Crystal  Space group  Case  Method  Remark  Result
orthorhombic Pd2InPb3  No. 42  -  HSEsol  -  DOS within ~0.2 eV of EF 0.331 states/eV per atom
orthorhombic Sr2P2O5  No. 71  using the Sr2B2O5 cell parameters  HSE  -  theoretical band gap Eg 0.00 eV
rhombohedral Ga6AsP5  No. 146  -  r²SCAN  -  mass per unit volume 4.350 g/cm3; mean NN distance 2.364 Å; a 6.694 Å; unit-cell parameter c 19.13 Å; mean P-site bond distance (CN = 4) 2.364 Å
trigonal Nb3Cr2Mo4  No. 164  using the Nb3W2Mo4 cell parameters  r2SCAN-L  doubtful  DOS within ~0.2 eV of EF 0.703 states/eV per atom